Crystal; Space group; System; Method; Remark; Result
Al4La3Ge2 (010) surface; C2/m; film 4.3 angstroms in thickness; HSE06 hybrid DFT; -; density of states within about 0.2 eV of the Fermi energy 0.436 states/eV per atom
Ni2Fe; P-62m; -; EAM (force field); -; "single-crystal elastic constant C11 351.2 GPa; single-crystal elastic constant C12 233.9 GPa; single-crystal elastic constant C13 87.07 GPa; single-crystal elastic constant C33 299.3 GPa; single-crystal elastic constant C44 -18.30 GPa"
SnAl2Te; I-42d; -; HSE06 hybrid DFT; -; "ρ 4.122 g cm⁻³; mean nearest-neighbour distance 2.670 Å; cell length a 6.215 Å; length of lattice vector c 12.53 Å; Sn–neighbour distance averaged over the 4 closest atoms 2.642 Å"
AuAgSrSiTe3Se; P1; -; HSE06 hybrid DFT; -; computed energy gap 1.22 eV
MoTaS4; Pmma; isolated sheet, 1-layer-thick film; HSE06+D3(BJ); doubtful: it includes the strain energy of another functional's geometry; formation energy -1.01 eV per atom
WNbTa4 (110) surface; P4/mmm; film 9.2 angstroms in thickness; HSE06 hybrid DFT; -; computed energy gap 0.00 eV
RhCo5Zr2Ti4; I4/mmm; -; DFT (PBEsol); -; "ρ 7.717 g cm⁻³; mean nearest-neighbour distance 2.530 Å; cell length a 4.156 Å; length of lattice vector c 19.23 Å; Co–neighbour distance averaged over the 4 closest atoms 2.474 Å; Rh–neighbour distance averaged over the 4 closest atoms 2.613 Å"
IrKS2; R3m; Se(S) (site 1 of 2), 1 out of 14; SG4; -; ΔE_sub 0.33 eV
Mo3CrV10Ti2; Pmmm; -; r2SCAN meta-GGA; -; cell volume per atom 13.9 Å³ per atom
CuLi2PS4; Aem2; -; PET-OMat-S+D3(BJ) (machine-learned potential); -; θ_D from elastic constants 338.7 K
Sn3As2S6; P-3; -; HSE06 hybrid DFT; -; computed lowest direct bandgap 1.357 eV
AlCuIrRu; P4mm; -; r2SCAN meta-GGA; -; "cell length a 2.876 Å; length of lattice vector c 6.332 Å"